First-principles data

At the DFT-r2SCAN level, an O atom (bonded to 2 In and 1 Zn; 3.08 Å from the defect) at an O vacancy holding one H (charge -1; as H on metal; the missing O was bonded to 2 In and 1 Ga; nearest metals In at 1.4 Å, In at 2.1 Å, Ga at 2.7 Å, Ga at 3.2 Å and Zn at 3.2 Å) in low-density a-InGaZnO4 (ρ = 5.53 g/cm³) (remark: such values missed their lab check; a learned potential made the glass; it may ionize in a larger cell; metals trap two of the electrons, and in HSE06 such forms are almost never as stable as charge +1) shows a quadrupole coupling C_Q of ¹⁷O of 4.89 MHz and a field-gradient asymmetry η of 0.58.